{"formula": "PbSn2ZnSe2S2", "sg": "P1, No. 1", "xc": "PBEsol", "excess enthalpy over a mechanical mixture of Cm PbSn2ZnS4 and Cm PbSn2ZnSe4 [meV per atom]": 6.339}
{"formula": "FeIr4ZnGa2 intermetallic", "sg": "P4/mmm, No. 123", "case": "Ge_Ga (site 1 of 2), substitution level 1/8", "xc": "PBEsol", "remark": "doubtful: the average over energy may be far from the value at the Fermi level itself, and can even change the other way", "density of states within about 0.4 eV of the Fermi energy [states/eV per atom]": 0.465, "spin polarisation in the vicinity of the Fermi level [%]": -43.03}